{"formula": "amorphous InGaZnO4 (cooled at 3 K/ps)", "case": "Zn atom (bonded to 5 O; to 4 O without the defect; 3.77 Å from the defect) at an O vacancy (charge 0; the missing O was bonded to 2 Ga and 1 Zn; nearest metals Zn at 1.4 Å, Ga at 1.6 Å, Ga at 2.6 Å, Ga at 3.2 Å and Zn at 3.5 Å)", "xc": "LAK on r²SCAN geometries", "remark": "such values missed their lab check; a learned potential made the glass", "QCC C_Q for Zn-67 [MHz]": -23.6}